Pd_Ru substitutional defect in amorphous Ru$_{70}$Ta$_{30}$ (arithmetic mean over sites) was studied in RPBE on r2SCAN geometries (remark: the same calculation in r2SCAN missed its lab check; a learned potential made the glass; sites were chosen for an easy hop of the host's atom), where its vacancy-hop activation energy relative to Ru self-diffusion (migration barrier difference minus binding energy) equals -0.47 eV. Within PBEsol on HSE06 geometries, B on Ga's site next to a vacancy of Ga in zinc-blende GaAs [F-43m] (charge -1, spin 1, about Cs symmetry, nucleus: As with 1 B at 2.12 Å and 2 Ga at 2.50 Å, with the most spin) (remark: the isotropic part lacks core polarization; in a test radical the isotropic part was over 25% off the all-electron value) is found to have a ⁷⁵As isotropic hfcc of 117 MHz and a b(⁷⁵As) (anisotropic hf term, A∥ = a + 2b) of 46.1 MHz. Within r²SCAN, Ru on the Ni site at the coincidence interface between NiAl(110) and Ta-terminated TaN(0001) in the WC structure (one solute atom per 1.51 nm², with TaN strained 1.5% and -0.6% to fit a 13:20 surface-cell match at 16.1° rotation) (remark: this method missed its lab check; an idealized interface, with no sites tried inside the TaN; the host has moments that may be an artifact; the conductor would break within itself first) is found to have a Rice-Wang strengthening energy per solute atom (positive = strengthening, negative = embrittling), solute remaining on the TaN surface of 0.90 eV and a change in interfacial work of separation ΔW$_{sep}$ per area, solute on the TaN side after fracture of 0.10 J/m². Within harmonic transition-state theory on RPBE//rev-vdW-DF2, the step HfF4* + SiI3* → HfF3* + SiFI3* on the Si-terminated (210) facet of HfSi (axes b < c < a) (remark: an adsorbate has partly split; close to its periodic image, so may depend on the cell's size; a much lower path may exist; only an estimate, as no saddle converged; further bonds break past the saddle) is found to have a log10 of the forward rate constant in site⁻¹ s⁻¹ at 200 °C and unit coverages of -12.6, a log10 of the forward rate constant in site⁻¹ s⁻¹ at 300 °C and unit coverages of -8.2, a log10 of the forward rate constant in site⁻¹ s⁻¹ at 400 °C and unit coverages of -5.1 and a 300 °C reverse rate constant per site at unit coverages, log10(k/s⁻¹) of -3.0.